Formula, Symmetry, Method, Splitting of the conduction edge between the spins by G0W0 from HSE06 [eV], Band gap by G0W0 from HSE06 [eV], Splitting of the valence edge between the spins by G0W0 from HSE06 [eV]
ZnNi9O10, #2, G₀W₀@HSE06, 0.06, 4.55, 0.18